{"compound": "silicon–argon neutral-atom pair in isolation", "system": "lowest electronic state found, classical scattering by the repulsive part of the potential, Ar striking Si at rest, by laboratory energy", "method": "scalar-relativistic r2SCAN", "remark": "not checked against measurements", "nuclear contribution to the stopping cross section at 242 eV [eV Å²]": 394, "nuclear contribution to the stopping cross section at 727 eV [eV Å²]": 625, "nuclear contribution to the stopping cross section at 2422 eV [eV Å²]": 900, "nuclear contribution to the stopping cross section at 7267 eV [eV Å²]": 1140}
{"compound": "electron-induced dipolar dissociation of gaseous SiF3(OH) into SiF3⁺ and OH⁻", "method": "r2SCAN-D4//ωB97X-D3(BJ)", "remark": "not checked against measurements", "minimum energy thermochemically required for the reaction at 0 K [eV]": 13.33}
{"compound": "clean copper (111) versus OH-terminated amorphous HfO2 (6.7 OH/nm²)", "system": "initial uptake of (cyclopentadienyl)tris(dimethylamido)hafnium after the inhibitor acetylacetone (enol) (100 Pa; a layer with a one-molecule gap in each cell wherever it stays), precursor at 10 Pa", "method": "transition-state theory on rev-vdW-DF2//r2SCAN+rVV10 (no better than guessing on published processes)", "remark": "this method missed its lab check on sticking probabilities; first steps on ideal surfaces, not a film's selectivity; one patch of a glass that a learned potential made; this approach missed its lab check on selectivity; uptake on Cu(111) is rough; uptake on HfO2 is rough", "log10 of the Cu(111)/HfO2 uptake rate ratio at 150 °C": 17.8, "log10 of the Cu(111)/HfO2 uptake rate ratio at 250 °C": 14.8}
{"compound": "NH on the Si-terminated C49-TiSi2(021) surface (a < c < b)", "method": "optB88-vdW//rev-vdW-DF2", "remark": "the same calculation in rev-vdW-DF2 missed its lab check", "E_f (vs. NH3(g), H2(g)) [eV]": -0.94}
{"compound": "the gas-phase dissociation Se(SiMe3)Cl⁻ → Se(SiMe3) + Cl⁻", "method": "ωB97M-V//ωB97X-D3(BJ)", "remark": "not checked against measurements", "0 K dissociation energy [eV]": 0.80}
{"compound": "bare Mo(110)", "system": "Cl atom (in ClMoO2; bonded to Mo) of reacted MoO2Cl2 (split into ClMo (on Mo), 2 × O (on Mo) and Cl (on Mo)), coverage 0.89 per nm²", "method": "r2SCAN ΔSCF on r2SCAN+rVV10 geometries", "remark": "not checked against measurements; other products may be lower; a charge-transfer final state, so the main line may lie higher", "Cl 2p3/2 BE shift (after adding the work function of the surface without adsorbates, reference: Cl attached to Mo in MoO2Cl2 vapor) [eV]": -4.15, "core-hole screening part of the Cl 2p3/2 CLS relative to Cl bonded to Mo in an isolated MoO2Cl2 molecule, with the pre-adsorption surface work function added to the binding energy [eV]": -2.36}
{"compound": "gas-phase reaction Si(CH3)3(OCH(CH2N(CH3)2)(CH3)) → Si(CH3)3(OCHCH3) + CH3N(CH2)CH3", "method": "ωB97M-V//PBE0-D3(BJ)", "remark": "not checked against measurements", "molar enthalpy of reaction at 298 K [kJ/mol]": 322.8}
{"compound": "OH-terminated m-ZrO2(-111) (4.5 bridging OH nm⁻²)", "system": "C atom (in C2F3O2; bonded to 3 F and C) of reacted CF3COOH (split into C2F3O2 (on Zr) and H (on O)), coverage 0.75 per nm²", "method": "r2SCAN ΔSCF on r2SCAN+rVV10 geometries", "remark": "not checked against measurements; other products may be lower; less sure, as electrons probably drifted into a level that the hole pulls down", "ΔEB(C 1s) relative to C coordinated by 3 F and one C in CF3COOH gas [eV]": -1.64, "relaxation contribution to the C 1s chemical shift, referenced to carbon bonded to 3 F and one C in the free CF3COOH molecule [eV]": -1.46}